Computed values

compound, space group, method, result
CuF4Tl2, No. 139, r2SCAN+U, total magnetic moment per atom 0.00 μB/atom
Ca2YAg, P4mm, r2SCAN meta-GGA, L* value 81; a* value 5; b* (CIELAB color) 8; colour coordinate C* (CIELAB) 9
Heusler InMgPd2, -, r2SCAN meta-GGA, spectral position of the reflectivity minimum 410 nm; reflectivity at the dip wavelength 29 %
Rh2Si3Y2, No. 63, r2SCAN meta-GGA, Y 4d electron count per atom (filled states) 2.2; DOS-weighted average of E − EF over occupied Y 4d states -2.70 eV; Rh 4d electron count per atom (filled states) 8.4; DOS-weighted average of E − EF over occupied Rh 4d states -2.71 eV; Si 3p electron count per atom (filled states) 2.8; DOS-weighted average of E − EF over occupied Si 3p states -3.44 eV